| Crystal | Symmetry | System | Theory | Remark | Result |
|---|---|---|---|---|---|
| VCu7 | Fm-3m | - | DFT-HSE06 | - | formation energy 0.06 eV per atom |
| Ac2SeTeBr2 | P-3m1 | - | r²SCAN+rVV10 | - | mean electron effective mass 0.33 electron masses |
| ordered In0.5Al0.5Te | R3m | - | TPSS | - | formation energy -0.31 eV per atom |
| AuCN (gold cyanide) | P6mm | - | rev-vdW-DF2 | - | onset of strong absorption (10 per μm) 1.744 eV; reflectance at 589 nm 24.95 %; refractive index at 589 nm 2.837; extinction coefficient at 589 nm 0.632; refractive index at 193 nm 1.871; extinction coefficient at 193 nm 1.532 |
| Pt7Co | I4/mmm | - | rMS-RPBEl | not the ground state; doubtful: it includes the strain energy of another functional's geometry | formation energy -0.07 eV per atom |
| AgCo4Ni3 | P3m1 | -2.25% biaxial strain in the (0001) plane, other dimensions held | EAM (force field) | - | energy relative to the unstrained cell 14.47 meV/atom; mean in-plane stress, positive in tension -9.268 GPa |
| TaTi | P4/nmm | +1.5% biaxial strain in the (100) plane | EAM (force field) | - | energy relative to the unstrained cell 3.040 meV/atom; mean in-plane stress, positive in tension 1.836 GPa |
| Sr8AgN4 | R-3m | - | DFT-r2SCAN | - | volume 29.0 Å³ per atom |
| Rb2TaNbO6 | Imm2 | +1.12% shear strain between [010] and [100] | DFT-r2SCAN | - | mean electron effective mass 0.56 electron masses |
| ordered NbGa0.5Al1.5 | R-3m | - | DFT-PBEsol | - | bulk modulus 149 GPa |
| Cs2LiScCl6 | Fm-3m | - | GW (G₀W₀@r²SCAN) | - | calculated band gap 7.11 eV |
| Sn2ReS3Se3 | Cm | - | rev-vdW-DF2 | doubtful: it includes the strain energy of another functional's geometry | formation energy -0.12 eV per atom |
| BiRhF6 | R-3 | - | DFT-HSE06 | - | formation energy -2.14 eV per atom |
| Ge3Bi2Te6 | R3m | -0.75% uniaxial strain along [11-20] | r²SCAN+rVV10 | - | density of states within about 0.4 eV of the Fermi level 0.245 states/eV per atom; energy relative to the unstrained cell 0.290 meV/atom; uniaxial stress, positive in tension -0.401 GPa |
| Pd3Fe7 | C2/m | spins alternating (010) planes | DFT-r2SCAN | - | net magnetic moment 0.00 μB per atom |
| YPd2Sb | P6_3/mmc | - | MS0 | - | volume 19.9 Å³ per atom |
| Ta2ReS4Se2 | P3m1 | - | rev-vdW-DF2 | - | net magnetic moment 0.05 μB per atom |
| ZrPdAuIn | F-43m | +2% isotropic strain within the (111) plane | DFT-PBEsol | - | calculated band gap 0.00 eV |
| anatase TiO2 | I41/amd | +2% biaxial strain in the (001) plane | DFT-PBEsol | - | energy relative to the unstrained cell 7.971 meV/atom; mean in-plane stress, positive in tension 5.846 GPa |
| SrNiRuGe2 | I-4m2 | -0.8% isotropic strain within the (100) plane | vdW-DF-cx | - | calculated band gap 0.00 eV |
| C6Br4F8N2O6 | P-1 | - | r²SCAN+D3(BJ) | - | volume 16.5 Å³ per atom |
| FeNb2S6 | Cm | -1.6% axial strain in the [010] direction | rVV10 | doubtful | mean electron effective mass 1.08 electron masses |
| Cr2TaMoC4 | Cm | - | DFT-r2SCAN | - | formation energy 0.00 eV per atom |
| KNa2VSe4 | I-42m | - | PET-OMat-S+D3(BJ) (machine-learned potential) | - | formation energy -0.91 eV per atom |